First-principles data

We ran r2SCAN+rVV10 on ZnTi2GeS6 (#8) and found that its net magnetic moment μ is 0.00 μB/atom. We ran r2SCAN meta-GGA on Zr2WN4 (#65) and found that its ρ_calc is 7.90 g cm⁻³, its cohesive energy (E_coh) is 6.77 eV/atom and its Fermi-level density of states is 0.36 per eV per atom. We ran AFQMC on the volume (with the RPA's size correction) on Be2AlPN4 (#31) and found that its B0 (AFQMC) is 223 GPa, its AFQMC equilibrium volume is 8.43 Å3/atom and its AFQMC volume correction is 0.5 %. We ran GW (G0W0 from r2SCAN) on LiMg2Si4N7 (P21) and found that its calculated bandgap is 6.35 eV. We ran r2SCAN meta-GGA on InTiO (#2) (remark: the magnetic order is undecided) and found that its maximum local magnetic moment is 0.15 μB, its volume magnetization μ0M is 0.00 T, its abs((N_↑ − N_↓)/(N_↑ + N_↓)) at EF is 9 % and its E(lowest non-FM order) − E(FM) is 0.0 meV per magnetic atom. When Fe3CoAl4 (Cmmm) is calculated with r2SCAN meta-GGA, the shear modulus μ is 97 GPa and the Young's modulus of elasticity is 239 GPa. We ran r2SCAN+rVV10 on ScVAsSe2 (P1) (remark: the magnetic order is undecided) and found that its maximum local magnetic moment is 2.17 μB, its volume magnetization μ0M is 0.04 T, its abs((N_↑ − N_↓)/(N_↑ + N_↓)) at EF is 20 % and its E(lowest non-FM order) − E(FM) is -67 meV per magnetic atom. We ran r2SCAN+rVV10 on NiP2Se7 (#12) and found that its ΔEf is -0.13 eV/atom. When SrMn2Ge (#129) is calculated with r2SCAN meta-GGA, the maximum local magnetic moment is 4.03 μB, the volume magnetization μ0M is 0.24 T, the abs((N_↑ − N_↓)/(N_↑ + N_↓)) at EF is 41 % and the E(lowest non-FM order) − E(FM) is -215 meV per magnetic atom. We ran r2SCAN+rVV10 on La2WO5(O2) (P21/c) and found that its volume is 13.1 Å3/atom. We ran rev-vdW-DF2 on SbB2O3F3 (#2) and found that its calculated bandgap is 4.62 eV. We ran r2SCAN meta-GGA on ScGa3O6 (#2) and found that its net magnetic moment μ is 0.00 μB/atom. We ran r2SCAN meta-GGA on CsAgI2 (#63) and found that its shear modulus μ is 6 GPa and its Young's modulus of elasticity is 16 GPa. When Cs2RbNbSe4 (#62) is calculated with HSEsol, the ΔEf is -1.28 eV/atom. We ran r2SCAN meta-GGA on LiTiV2S4 (#164) (remark: the magnetic order is undecided) and found that its maximum local magnetic moment is 2.02 μB, its volume magnetization μ0M is 0.09 T, its abs((N_↑ − N_↓)/(N_↑ + N_↓)) at EF is 83 % and its E(lowest non-FM order) − E(FM) is -61.3 meV per magnetic atom. We ran r2SCAN+rVV10 on the (010) surface of BaHgSnTe4 (I222) and found that its ionization potential is 5.48 eV. When NbBe12 (Cmcm) is calculated with r2SCAN meta-GGA, the shear modulus μ is 148 GPa and the Young's modulus of elasticity is 327 GPa. Measurements on NbBe12 (tetragonal, I4/mmm) find a Young's modulus of 220 GPa (polycrystal). Measurements on NbBe12 (D2b, I4/mmm) find a shear modulus of 85.8 GPa (highly anisotropic compound). We ran r2SCAN meta-GGA on Cr3ZnB (#99) and found that its volume is 13.5 Å3/atom. We ran r2SCAN+rVV10 on Au4S (#6) (no spin) and found that its ΔEf is 0.07 eV/atom. We ran r2SCAN meta-GGA on V2AgAl (#129) and found that its volume is 15.1 Å3/atom. When Cr2Mn3H5 (#139) is calculated with r2SCAN meta-GGA, the maximum local magnetic moment is 2.45 μB, the volume magnetization μ0M is 0.00 T and the abs((N_↑ − N_↓)/(N_↑ + N_↓)) at EF is 0.00 %. We ran r2SCAN meta-GGA on Mn2IrAl (Pmn21) and found that its ΔEf is -0.58 eV/atom. When Co2Ni3In (#160) is calculated with r2SCAN meta-GGA, the ρ_calc is 9.04 g cm⁻³, the decomposition energy ΔEd (compound minus competing phases) is 217 meV per atom, the cohesive energy (E_coh) is 4.18 eV/atom and the Fermi-level density of states is 0.84 per eV per atom. When GeMoO4 (#14) is calculated with r2SCAN meta-GGA, the volume is 10.0 Å3/atom.